Simulation summary

trigonal Rb$_{2}$TiF$_{6}$ (rubidium hexafluorotitanate) in P-3m1 | DFT (LDA) | volume: 14.6 Å³/atom
tetragonal ordered HgS$_{0.5}$Se$_{0.5}$ in P-4m2 | MS2 | volume: 27.6 Å³/atom
orthorhombic ordered Ti$_{0.2}$Zr$_{0.8}$N in Immm | LDA (VWN) | density of electronic states g(E) within roughly 0.2 eV on either side of the Fermi level: 0.360 states/eV per atom
rhombohedral NiPd in R-3m | MACE-MPA-0 (machine-learned potential) | heat of formation: 0.06 eV atom⁻¹